We ran r2SCAN meta-GGA on Ru2HfSi (Fm-3m) and found that its E_f is -0.86 eV per atom.